amorphous InGaZnO4 with a low mass density of 4.75 g cm⁻³, Zn atom (bonded to 4 O at 1.88 to 2.13 Å), defect-free quenched configuration #3
functional: r2SCAN with semicore states
remark: such values missed their lab check; a learned potential made the glass
⁶⁷Zn quadrupole coupling C_Q (eQV_zz/h): -33.3 MHz